DFT results

When Ga2PdY3 in P4/mmm is calculated with PET-OMat-S (machine-learned potential), the volume is 22.6 Å³/atom.
We ran WC on TiCu2Ga in P4/mmm and found that its density of states within about 0.2 eV of the Fermi level is 0.985 states/eV per atom and its mean Fermi velocity is 3.178 10⁵ m/s.
We ran HSE06 on δ-SnAu in P6_3/mmc (+2% uniaxial deformation along [1-100]) and found that its lowest optical phonon at the zone centre (negative if imaginary) is 50.57 cm⁻¹.
We ran HSE06 on Ti3Cu4 in I4/mmm (-0.5% uniaxial strain along [001]) and found that its net moment is 0.09 μB/atom.
We ran TASK on PtMnH6 in R-3 and found that its largest spin moment on one atom is 4.473 μB.
When SnPb2Mg2S5 in R3m (-2.4% uniaxial deformation along [0001]) is calculated with HISS, the theoretical smallest direct gap is 1.281 eV, the energy relative to the unstrained cell is 3.422 meV/atom and the uniaxial stress, positive in tension is -1.994 GPa.
We ran PBEsol on NiMoO3 in R-3 (+2% biaxial strain in the (0001) plane) (remark: without LO-TO splitting) and found that its top optical phonon is 606 cm-1.
We ran HLE16 on ordered NaSe0.75S0.25 in P3m1 and found that its theoretical smallest direct gap is 1.464 eV.
We ran PET-OMat-S (machine-learned potential) on PtNb3Ta in Cm and found that its bulk modulus is 192 GPa.
We ran LDA on P2Se in P21/m (+0.75% biaxial strain in the (001) plane) (remark: without LO-TO splitting) and found that its top optical phonon is 449 cm-1.
We ran PET-OMAD-S (machine-learned potential) on BaSb in C2/m and found that its energy of formation is -0.96 eV/atom.
When Zr3Cd2O8 in C2/m is calculated with HSE06, the theoretical smallest direct gap is 4.957 eV.